Calculated properties

| crystal | space group | case | method | CBM effective mass [mₑ] |
|---|---|---|---|---|
| ordered Hf₀.₂₅Ti₀.₇₅O₂ | Immm | under uniaxial strain of +1.6% in the [100] direction, other dimensions fixed | hybrid DFT (HSE06) | 1.03 |
| C2N2Te2 | P212121 | at 1 GPa | rev-vdW-DF2 | 1.49 |
| Bi2 O8 Sb1 Ta1 | P2/c | - | DFT (PBEsol) | 1.12 |
| Be1 Se1 | P3̄m1 | - | M06-SX | 0.44 |